Crystal & Symmetry & Case & Method & Remark & Result \\
\hline
RuRhAlSi & F$\bar{4}$3m, #216 & neutral vacant Al site (Va$_\text{Al}$), supercell size: 32 atoms, reference: pure elements & mBEEF & doubtful: it includes the strain energy of another functional's geometry & E$_{form}$ 1.04 eV \\
B2 RuAl & - & Sn at the Ru position (Sn$_\text{Ru}$), 1 out of 16 & DFT-PBEsol & - & density of electronic states g(E) within roughly 0.4 eV on either side of the Fermi level 0.636 states/eV per atom \\
CaPtAl$_2$ & R3m, #160 & (11$\bar{2}$0) facet, film 6.5 angstroms in thickness & DFT-HSE06 & - & calculated bandgap energy 0.00 eV \\
Ag$_9$Cu & P4/m, #83 & (101) facet, film 13.5 angstroms in thickness & v2-sregTM & - & calculated bandgap energy 0.00 eV \\
Cd$_3$ZnS$_3$Te & Cm, #8 & (010) facet, film 8.3 angstroms in thickness & DFT (LDA) & doubtful: it includes the strain energy of another functional's geometry & E$_{surf}$ 0.38 J/m2 \\
beta-InSe & - & C at the In position (C$_\text{In}$), 1 out of 16 & HSE06+D3(BJ) & - & calculated energy gap between occupied and unoccupied states 0.000 eV \\
Ta$_3$W$_3$Mo & R3m, #160 & (11$\bar{2}$0) facet, film 6.8 angstroms in thickness & DFT-r2SCAN & - & workfunction 4.80 eV \\
Sr$_2$Ni$_3$ & Immm, #71 & (100) facet, film 4.2 angstroms in thickness & DFT-r2SCAN & - & density of electronic states g(E) within roughly 0.2 eV on either side of the Fermi level 1.595 states/eV per atom \\
Hf3GeN2 & P63/mmc & Sb substituting for Ge, 25% Sb & DFT-PBEsol & - & density of electronic states g(E) within roughly 0.4 eV on either side of the Fermi level 0.344 states/eV per atom \\
CaMg6Zn6 & P6/mmm & (10-11) surface, 4.2 Å film & GAM & - & density of electronic states g(E) within roughly 0.2 eV on either side of the Fermi level 0.524 states/eV per atom \\
TaWSe$_4$ & Pmma, #51 & - & r2SCAN+rVV10 & - & lattice constant a 12.98 angstrom; b-axis lattice constant 3.380 angstrom; c-axis lattice parameter 5.854 angstrom \\
NaLi$_2$Ba$_3$SbBi$_2$ & Amm2, #38 & - & DD-RSH-CAM & - & calculated bandgap energy 1.07 eV \\
Ga$_2$SiS & I$\bar{4}$2d, #122 & (110) facet, film 7.8 angstroms in thickness & PBEsol+D3(BJ) & - & CBM depth below vacuum 4.04 eV \\
Co$_2$Pt$_4$AuCu & P4mm, #99 & - & DFT (LDA) & - & density of electronic states g(E) within roughly 0.4 eV on either side of the Fermi level 1.050 states/eV per atom; near-E$_F$ spin polarization -32.86 %; largest on-site spin moment 1.815 Bohr magnetons \\
NiBF$_5$ & C2/c, #15 & O at the F position (O$_\text{F}$) (site 1 of 3), 1 out of 20 & PBEsol+DMFT & not the ground state & largest persistent d-electron local moment in the paramagnet 1.931 Bohr magnetons; max. instantaneous d moment 1.948 Bohr magnetons \\
In$_6$TeO$_{12}$ & R$\bar{3}$, #148 & - & DFT-r2SCAN & - & median ħω of optical transitions 9.057 eV \\